Calculated properties

| compound | symmetry | method | result |
|---|---|---|---|
| Sr-Pt-Al compound SrPtAl2 | R3m, rhombohedral | RPA@r²SCAN | formation enthalpy -0.77 eV/atom |
| Hf-Rh-Cu compound HfRh2Cu | P4/mmm, tetragonal | HSE06 | calculated E_gap 0.00 eV |
| Si3C | Imm2, orthorhombic | HSE06 | N(E) within ~0.2 eV of EF 0.052 states/eV per atom |
| thallium aluminum molybdate (TlAlMo2O8) | P-3m1, trigonal | r2SCAN | calculated minimum direct energy gap 4.356 eV |